Calculated properties

* RbOs2O6 (space group Fd-3m): r2SCAN meta-GGA max. atomic moment 0.66 Bohr magnetons, net magnetization 0.00 T, spin polarization ratio at the Fermi energy (absolute value) 0.00 %, lowest energy among non-FM spin configurations, referenced to FM -63 meV per magnetic atom
* Y6GaSi2 (space group P-62m): DFT (PBEsol) compression modulus 64 GPa
* Mg8ZnN6 (space group P63/mcm): HSE06 hybrid DFT V/N 12.4 Å^3/atom
* Li10BaMg2 (space group Fmmm): DFT (PBEsol) electron-phonon-coupling-weighted log-average phonon energy 13.7 meV, London magnetic penetration depth of the defect-free crystal 63 nm, ξ_0 (clean limit) 1478 nm, twice the first moment of the Eliashberg function α²F(ω) 170 meV²
* sillenite Bi25FeO40 (space group P23): r²SCAN+U (remark: the magnetic order is undecided) net magnetization 0.08 μB/atom
* SrMg2Bi2 (space group P-3m1): r²SCAN+rVV10 V/N 31.6 Å^3/atom
* AlS (aluminum monosulfide) (space group R3m): r2SCAN meta-GGA net magnetization 0.00 μB/atom
* SrAl2O4 (strontium aluminate) (space group P63): r2SCAN meta-GGA net magnetization 0.00 μB/atom
* Cu3AsSe3S (space group Cm): r2SCAN meta-GGA V/N 20.5 Å^3/atom
* La4Pt3Zn (space group Pmm2): r2SCAN meta-GGA net magnetization 0.00 μB/atom
* K2GeSi6O15 (space group P-1): r2SCAN meta-GGA shear modulus 46 GPa, modulus of elasticity 115 GPa
* Ga2SiTe (space group I-42d): DD-RSH-CAM with spin-orbit coupling theoretical DD-RSH-CAM minimum direct gap minus fundamental gap 0.11 eV
* BaCrN2 (space group P4/nmm): r2SCAN meta-GGA formation energy from the elements -0.79 eV/atom
* Ba5V5O14 (space group P-3m1): r2SCAN meta-GGA shear modulus 43 GPa, modulus of elasticity 113 GPa
* Cd4ZnO5 (space group R3m): Boltzmann equation in r²SCAN wave-like tunneling fraction of the lattice thermal conductivity at 300 K from the Boltzmann transport equation with r2SCAN 3.53 %, ratio of maximum to minimum directional lattice thermal conductivity at 300 K from the Boltzmann transport equation with the r2SCAN functional 1.73, r2SCAN BTE phonon thermal conductivity κ_ph in the direction of poorest heat conduction at 300 K 4.41 W/m·K, mean relative phonon linewidth at 300 K (BTE, r2SCAN) 2.33 %, average lattice thermal conductivity at 300 K (r2SCAN) 6.55 W/m·K
* SrIrP (space group P213): r²SCAN+rVV10 calculated density 8.18 g cm⁻³, formation energy ΔE_cp relative to the most competing phases -140 meV atom⁻¹, cohesive energy E_c 5.45 eV/atom, density of states at the Fermi level 0.21 per eV per atom